Simulation summary

Formula; Method; Remark; Mean coordination by solid-angle shells; Mean bond length by solid-angle shells [Å]
Co₇₆Zr₁₃Fe₁₁ glass; r2SCAN meta-GGA; "a learned potential made the glass; the density missed its lab check"; 12.530; 2.608
Fe₅₅P₂₀Hf₁₇B₈ glass; r2SCAN meta-GGA; "a learned potential made the glass; the density missed its lab check"; 11.407; 2.606
Co₈₆Zr₁₄ glass; r2SCAN meta-GGA; "a learned potential made the glass; the density missed its lab check"; 12.495; 2.604
Co₅₄Zr₂₀Fe₁₉B₇ glass; r2SCAN meta-GGA; "a learned potential made the glass; the density missed its lab check"; 12.100; 2.629
Ni₈₃P₁₁Zr₆ glass; r2SCAN meta-GGA; "a learned potential made the glass; the density missed its lab check"; 12.004; 2.502
Co₅₀B₁₉Fe₁₉Y₁₂ glass; r2SCAN meta-GGA; "a learned potential made the glass; the density missed its lab check"; 11.735; 2.555
Co₇₆Zr₁₉Cr₅ glass; r2SCAN meta-GGA; "a learned potential made the glass; the density missed its lab check"; 12.410; 2.652
Fe₅₉B₂₈Mo₁₃ glass; r2SCAN meta-GGA; "a learned potential made the glass; the density missed its lab check"; 11.800; 2.462